Simulation summary

r2SCAN gives La$_4$O$_4$S$_3$ (Amm2) a mean sound velocity (Debye average) of 2.93 km s⁻¹, a maximum sound velocity over all directions of 5.78 km s⁻¹, a slowest speed of sound in any crystal direction of 1.80 km s⁻¹, a polycrystalline specific acoustic impedance ρv_L of 27.0 MRayl and a Cahill–Watson–Pohl κ$_L$,min at T = 300 K of 0.72 W m-1 K-1.